[r2SCAN] tetragonal Al2Au2Sr (P4/nmm): r2SCAN plasma frequency = 5.01 eV, electrical resistivity of a square nanowire 8 nm wide at room temperature (r2SCAN) = 31.9 uOhm cm, phonon-limited resistivity at 77 K from the Ziman formula (r2SCAN) = 4.74 uOhm cm, phonon-limited (1/ρ)(dρ/dT) at room temperature from r2SCAN = 0.35 % per K, Drude momentum relaxation time at room temperature calculated with r²SCAN = 8.0 fs, electrical resistivity anisotropy ratio (max/min) = 2.48
[HSE06] rhombohedral PbNaF3 (R3c): calculated E_g^dir = 5.77 eV
[PBEsol, fully quasi-harmonic] orthorhombic Zn2Li (Cmmm): mean linear thermal expansion coefficient at room temperature (full QHA, PBEsol) = 33.7 ppm/K
[r2SCAN] orthorhombic In2NiSr (Cmcm): ρ = 6.64 g/cc, decomposition energy ΔE_d (compound minus competing phases) = 52 meV/atom, cohesive energy of the solid = 3.23 eV atom⁻¹, total density of states (TDOS) at E_F = 0.47 per eV per atom
[r2SCAN] Na2(BF4)(BH4) (P-42m): mean atomic volume = 11 Å^3/atom
[r2SCAN] tetragonal HgPd5As (P4/mmm): magnetic moment per atom = 0.0 μ_B/atom
[HSE06] monoclinic PbSe6Br2 (C2/m): calculated E_g^dir = 2.26 eV
[PBEsol, harmonic] NaLiNiH5 (Pmmm): lowest zone-centre optic phonon wavenumber calculated with PBEsol (negative when imaginary) = 125 cm⁻¹, highest zone-centre vibrational frequency in PBEsol neglecting LO–TO splitting = 1799 cm⁻¹, lowest phonon frequency at cell-doubling q-points (PBEsol, negative if imaginary) = -34 cm⁻¹, GGA-PBEsol frequency of the leading phonon instability (negative, 0 if absent) = -34 cm⁻¹, maximum lattice vibrational frequency at the PBEsol level = 1821 cm⁻¹